Computed values

Task: estimate the HSE result for Mg4ZrSnO8 [P2/m] (remark: doubtful: it includes the strain energy of another functional's geometry).
Answer: energy of mixing ΔE$_{mix}$ (reference states: Mg$_{2}$ZrO$_{4}$ and Mg$_{2}$SnO$_{4}$, both in space group Pbam) 0.647 meV atom⁻¹